crystal & case & theory & shortest Sn-N distance (center to ligand) [Å] & longest Sn-N distance (center to ligand) [Å] & smallest N-Sn-N angle [degrees] & largest N-Sn-N angle [degrees] \\
\hline
gaseous Sn(NEtMe)4⁺ & doublet, cation of: tetrakis(ethylmethylamido)tin & ωB97X-D3(BJ) & 1.986 & 2.196 & 96 & 121 \\